crystalline InGaZnO4 (R3m) containing 4.9×10²⁰ cm⁻³ of substitutional Zr on 4% of the Zn positions, fixed cell of the undoped crystal (r2SCAN), separate Ga and Zn layers, periodic neutral dopants, 3m site by r2SCAN (remark: not checked against measurements) → ⟨dNN⟩ around Zr 1.992 Å, shortest Zr nearest-neighbor distance 1.991 Å, maximum nearest-neighbour distance of Zr 1.993 Å, displacement Δr of Zr relative to the host lattice site 0.03 Å, average nearest-neighbor distance of the replaced atom in the undoped crystal 1.987 Å
GaAs (F-43m) with Zr replacing 1.56% of the Ga atoms (3.4×10²⁰ cm⁻³), ordered array of charge-neutral dopants, undoped r2SCAN cell parameters, dopant point group -43m by r2SCAN (remark: not checked against measurements) → ⟨dNN⟩ around Zr 2.595 Å, displacement Δr of Zr relative to the host lattice site 0.00 Å, spin magnetic moment per dopant atom 0.93 Bohr magnetons, average nearest-neighbor distance of the replaced atom in the undoped crystal 2.454 Å